Simulation summary

| formula | space group | functional | colour CIELAB (L*) | colour CIELAB (a*) | colour CIELAB (b*) | colour CIELAB (C*) |
|---|---|---|---|---|---|---|
| Sc2ZrPt3 | Cmmm | DFT (r2SCAN) | 78 | -5 | 45 | 45 |
| Y₃Pt₂Si₄ | C2/m | DFT (r2SCAN) | 73 | 4 | 12 | 13 |
| Y₂Ni₄ZnSi₃ | P4̄m2 | DFT (r2SCAN) | 77 | -3 | 13 | 13 |
| Sc3Pt2Ga | P4/mmm | DFT (r2SCAN) | 76 | 1 | 10 | 10 |
| MgRuAl₁₁ | C2/m | DFT (r2SCAN) | 88 | 0.00 | 0.00 | 0.00 |
| TiAs₂Te₆ | C2/m | r²SCAN+rVV10 | 76 | 0.00 | -9 | 9 |
| Y₂PdGe₃ | P6/mmm | DFT (r2SCAN) | 77 | 0.00 | 3 | 3 |
| ZrTa2B4 | Immm | DFT (r2SCAN) | 77 | 0.00 | 5 | 5 |